Calculated properties

Within PBE+D3(BJ), an ultrathin sheet of K2Pb3C3O9F2 (P6_3/mmc) (1 ML) is found to have a mean distance to the nearest neighbour of 1.708 Å, a height between the outermost atoms of 9.429 Å and a lattice constant a of 5.289 Å.
An ultrathin sheet of 10H-PbI2 (1 ML) was studied in PBE+D3 (remark: doubtful: it includes the strain energy of another functional's geometry), where its energy of formation equals -0.91 eV/atom.
GaVC2 (P6_3mc) was studied in PBE, where its calculated band gap equals 0.46 eV.
Within PBE, Y2PS (P4/mmm) is found to have a density of 4.562 g/cm³, a mean distance to the nearest neighbour of 2.795 Å, a mean distance from S to its 6 nearest neighbours of 2.799 Å and a mean distance from P to its 6 nearest neighbours of 2.799 Å.
Experimentally, Pb (fcc, Fm-3m) has a work function of 4.25 eV (photoelectric emission). The (0001) face of hcp Pb (film 14.6 angstroms in thickness) was studied in optB88-vdW, where its work function equals 3.79 eV.
The (101) surface of CuAl2-type Ta2Ni (I4/mcm) (3.8 Å film) was studied in PBE, where its mean distance to the nearest neighbour equals 2.521 Å, its distance between the film's outermost nuclei equals 2.189 Å and its shortest distance between two atoms equals 2.486 Å.
A sheet of MgCd3I8 was studied in revTPSS, where its electron affinity equals 3.92 eV.
Cl_O (next to 1 Al and 1 Ta) in Pb2AlTaO6 (P4/mmm) (substitution level 1/18) was studied in PBE, where its lattice constant a equals 3.885 Å, its lattice constant c equals 9.476 Å, its mean distance from the doped site to its 2 nearest neighbours equals 2.783 Å and its change in volume per atom equals 13.84 %.